Computed values

GaAlAs2 (P3m1) (-2% biaxial strain in the (0001) plane) was studied in PBEsol, where its strain energy Es equals 9.852 meV atom⁻¹ and its mean in-plane stress σ∥ (positive = tensile) equals -3.493 GPa. Within PBEsol, Be2SeSO2 (R3m) is found to have a calculated density of 3.773 g cm⁻³, a mean NN distance of 1.883 Å, a unit-cell edge length a of 3.278 Å, a lattice parameter c of 22.85 Å and an average nearest-neighbor distance at the 3-coordinate Be site of 2.125 Å.